Relaxed structures from a DFT study of these cases:
- bulk wurtzite AlN; stress-free
- bulk hcp Ru; stress-free
- a shorted capacitor of wurtzite AlN (0001) between Ru(0001) electrodes; 8 cation planes thick, hcp Ru strained to fit the film, abrupt single-domain model

They can include metastable forms, forms that only their symmetry keeps from distorting, and reference structures, such as a clean host or a free molecule. Many lattices were held, and may come from another functional. Learned potentials proposed many of the starting structures, and made any amorphous part.

A periodic stack of film and electrode (24 Al, 23 N and 24 Ru atoms), relaxed in r2SCAN+rVV10 with its third lattice vector free:
71
Lattice="0 5.3705 0 -4.651 2.6853 0 -1.4515 0.8559 33.1573" pbc="T T T"
N -1.53 2.669 1.913
N -3.073 5.344 1.914
N -4.635 8.033 1.913
Al -3.081 3.557 2.459
Al -4.627 6.243 2.456
Al -1.529 6.247 2.459
N -3.08 3.559 4.379
N -4.629 6.246 4.377
N -1.528 6.248 4.379
Al -1.528 2.667 4.926
Al -3.079 5.351 4.921
Al -4.63 8.036 4.926
N -1.529 2.666 6.849
N -3.079 5.351 6.837
N -4.63 8.035 6.849
Al -3.079 3.566 7.392
Al -4.625 6.242 7.393
Al -1.534 6.243 7.392
N -3.08 3.569 9.314
N -4.623 6.24 9.314
N -1.538 6.24 9.314
Al -1.53 2.664 9.848
Al -4.63 8.035 9.846
Al -3.08 5.349 9.891
N -4.631 8.035 11.75
N -1.53 2.664 11.754
N -3.081 5.349 11.856
Al -1.489 0.896 12.337
Al -3.082 3.513 12.337
Al -4.671 6.269 12.336
N -1.506 0.884 14.249
N -3.082 3.534 14.249
N -4.65 6.259 14.249
Al -3.079 5.35 14.413
Al -1.529 2.664 14.927
Al -4.629 8.034 14.942
N -1.525 2.663 16.738
N -4.625 8.033 16.773
Al -3.057 2.653 17.868
Al -5.396 4.024 17.869
Al -5.411 6.68 17.869
Ru -2.31 4.027 19.929
Ru -4.577 5.347 19.92
Ru -2.307 6.658 19.925
Ru -4.611 8.028 19.992
Ru -3.05 2.654 22.043
Ru -5.382 4.008 22.04
Ru -5.385 6.679 22.039
Ru -3.052 5.342 22.099
Ru -2.268 3.993 24.166
Ru -4.603 5.344 24.162
Ru -2.268 6.686 24.165
Ru -4.603 8.026 24.16
Ru -3.048 2.653 26.333
Ru -5.366 3.994 26.337
Ru -3.046 5.335 26.342
Ru -5.365 6.69 26.336
Ru -2.244 1.31 28.464
Ru -2.288 3.976 28.462
Ru -4.612 5.364 28.469
Ru -4.6 8.022 28.484
Ru -3.046 2.513 30.526
Ru -5.239 4.057 30.53
Ru -3.046 5.351 30.47
Ru -5.501 6.75 30.535
N -2.988 1.744 32.619
N -4.545 4.4 32.619
N -6.066 7.091 32.64
Al -2.981 3.523 33.148
Al -4.528 6.198 33.145
Al -6.089 8.886 33.148

A periodic stack of film and electrode (24 Al, 23 N and 24 Ru atoms), relaxed in r2SCAN+rVV10 with its third lattice vector free:
71
Lattice="0 5.3705 0 -4.651 2.6853 0 0.9865 2.5784 32.842" pbc="T T T"
Al -4.524 2.75 -0.002
Al -1.56 2.739 -0.003
Al -3.031 5.307 0.002
N -1.504 2.725 1.892
N -3.041 5.365 1.895
N -4.56 8.086 1.893
Al -3.035 3.601 2.524
Al 0.066 3.602 2.468
Al -1.484 6.288 2.454
N -3.033 3.602 4.397
N 0.068 3.603 4.363
N -1.482 6.288 4.355
Al -1.478 2.704 4.971
Al -3.032 5.399 4.971
Al 0.062 5.391 4.97
N -1.478 2.708 6.861
N -3.031 5.398 6.861
N 0.066 5.394 6.86
Al -3.031 3.605 7.456
Al 0.07 3.605 7.462
Al -1.481 6.29 7.464
N -3.031 3.605 9.347
N 0.07 3.605 9.352
N -1.48 6.29 9.352
Al -1.481 2.71 9.949
Al -3.03 5.395 9.95
Al 0.071 5.395 9.951
N -1.481 2.711 11.837
N -3.031 5.395 11.839
N 0.071 5.397 11.84
Al -3.029 3.606 12.441
Al 0.069 3.605 12.438
Al -1.481 6.292 12.437
N -3.029 3.607 14.334
N 0.065 3.606 14.327
N -1.484 6.293 14.326
Al -1.48 2.707 14.934
Al -3.035 5.401 14.929
Al 0.067 5.397 14.925
N -1.48 2.701 16.836
N -3.039 5.403 16.82
N 0.068 5.398 16.809
Al -3.026 3.613 17.45
Al 0.055 3.618 17.464
Al -1.481 6.269 17.466
Ru -1.316 4.832 19.926
Ru -1.301 7.517 19.929
Ru -3.645 6.16 19.952
Ru -3.629 8.849 19.973
Ru 0.241 2.134 22.03
Ru -2.103 3.489 22.032
Ru 0.24 4.811 22.02
Ru -2.065 6.165 22.045
Ru -1.306 4.816 24.146
Ru -3.627 6.158 24.146
Ru -1.312 7.513 24.141
Ru -3.636 8.844 24.191
Ru 0.238 4.803 26.312
Ru -2.079 6.16 26.331
Ru 0.231 7.51 26.314
Ru -2.065 8.849 26.316
Ru -3.613 6.146 28.442
Ru -3.622 8.847 28.435
Ru -1.297 4.839 28.451
Ru -1.322 7.498 28.451
Ru 0.298 4.824 30.469
Ru 0.25 7.466 30.475
Ru -2.095 8.881 30.482
Ru -2.06 6.17 30.886
N -3.6 8.863 32.316
N -0.505 3.493 32.375
